Simulation summary

compound & space group & theory & reflectivity for light of wavelength 450 nm [%] & reflectivity for light of wavelength 550 nm [%] & reflectivity for light of wavelength 633 nm [%] & reflectivity for light of wavelength 650 nm [%] \\
\hline
AsGa₂Ta₅ & Fmmm & r²SCAN & 50 & 53 & 53 & 54 \\
Ag₃InSn₄Sr₂ & P-4m2 & r²SCAN & 52 & 54 & 50 & 50 \\
IrSn₂Y₂ & C2/m & r²SCAN & 44 & 46 & 45 & 46 \\
Al₈Mg₃Sr & P3m1 & r²SCAN & 78 & 77 & 78 & 78 \\
GeMnNi₆ & P4/mmm & r²SCAN & 59 & 65 & 64 & 64 \\
GaGe₄Ni₂Y₄ & C2/m & r²SCAN & 47 & 52 & 51 & 51 \\
Co₅Ni & Cmmm & r²SCAN & 57 & 61 & 66 & 66 \\
Br₉Sb₂ & P-3m1 & r2SCAN+rVV10 & 10 & 7 & 12 & 12 \\
Ca4AuGe3 & Pmm2 & r²SCAN & 43 & 44 & 43 & 42 \\
Mg₃Pt₄Zr & Pmma & r²SCAN & 56 & 58 & 59 & 59 \\
Sb4PTe7 & P-3m1 & r2SCAN+rVV10 & 80 & 76 & 74 & 73 \\
BiGaSbSr₂ & Pmmn & r2SCAN+rVV10 & 36 & 39 & 41 & 41 \\
AgNi₃Sb₈ & R-3 & r²SCAN & 64 & 67 & 66 & 65 \\
Cu₃Zn & Pmmn & r²SCAN & 63 & 79 & 88 & 88 \\
TiCuAuGa & F-43m & r²SCAN & 39 & 43 & 49 & 50 \\
Au₂BaGa₆ & P4/mmm & r²SCAN & 74 & 72 & 74 & 75 \\